Calculated properties

| Crystal | Space group | Method | Magnetic moment per atom [μB/atom] |
|---|---|---|---|
| PbTi2O6 | No. 60 | r2SCAN+rVV10 | 0.00 |